Computed values

[HSE06] 4H-germanium, (10-10) face, H-terminated 6.9 Å slab: calculated smallest valence-to-conduction band gap at the same k-point = 1.781 eV
[HSE06@PBE] ordered Hf0.5Zr0.5O2 (Cmmm, #65), (010) face, film 13.8 angstroms in thickness: calculated smallest valence-to-conduction band gap at the same k-point = 5.535 eV